First-principles data

## O1-NiO2 (space group P-3m1), +1.12% shear strain between [11-20] and [1-100]
TM results
remark: doubtful
mean electron effective mass: 0.85 m_e

## Ni7Sn (space group Fm-3m, no. 225), at 4.5 GPa
DFT (PBEsol) results
net magnetic moment: 0.29 μB/atom